Simulation summary

At the rSCAN level, In3WO3F3 in R3 (remark: doubtful: it includes the strain energy of another functional's geometry) shows a formation energy from the elements of -2.0 eV atom⁻¹. At the r2SCAN+rVV10+SOC level, CuBi4Te7 in P-3m1 shows a N(E) within ~0.4 eV of E_F of 0.427 states/eV per atom. At the LDA level, SrMnSi in P4/nmm shows a magnetization M of 0.6 Bohr magnetons per atom. According to vdW-DF3-opt2, the point defect P_Te in Sc2SbTe in P4/mmm (1 in 8) has a N(E) within ~0.4 eV of E_F of 0.472 states/eV per atom. At the LDA level, the (0001) facet of hafnium digermanide (HfGe2) in P6_222 (21.0 Å film) shows a WF of 4.0 eV. According to HSE06, the neutral point defect V_Cu in BaSrCu2S2F2 in P4mm (32-atom cell, from the pure elements) (remark: doubtful: it includes the strain energy of another functional's geometry) has a formation enthalpy of 1.2 eV. According to SCAN+rVV10, Cs2MgCrH6 in P-3m1 has a maximum local spin moment of 1.987 Bohr magnetons. According to HSE06, Zr2CoNiSb2 in I-42d has a computed bandgap energy of 0.0 eV.